First-principles data

At the PET-MAD, on structures that it relaxed and DFT didn't level, the (101) surface plane of ThOsSi (Pnma) (remark: on (101), nearest to Os and Si) shows an energy of N2's fragments side by side by a learned potential, which relaxed the structures of -2.06 eV.

At the PET-MAD, on structures that it relaxed and DFT didn't level, the (001) surface plane of Zr2OsPdAs2 (P2_1/m) (remark: on (001), nearest to As and Zr) shows an energy of N2's fragments side by side by a learned potential, which relaxed the structures of -0.74 eV.